{"formula": "CrLa2MgO6", "sg": "R-3", "xc": "r²SCAN+SOC", "density of states within about 0.2 eV of the Fermi level [states/eV per atom]": 0.509, "largest spin moment on one atom [μB]": 2.038, "largest orbital moment on one atom, in size [μB]": 0.053}